At the HSE06 ΔSCF on r2SCAN geometries level, gallium-site magnesium next to oxygen-site chlorine in monoclinic gallium sesquioxide (charge 0, on the Ga site with 6 O at 1.94 to 2.07 Å and the O site with 3 Ga at 1.84 to 1.94 Å, atom: Cl with 2 Ga at 2.24 to 2.38 Å, 1 Mg at 2.40 Å and 3 O at 2.84 to 2.87 Å, part of the defect) (remark: such values missed their lab check, which had only other elements) shows a Cl 2p core-level binding energy shift relative to substitutional Cl on the O site in charge state +1 of -0.47 eV.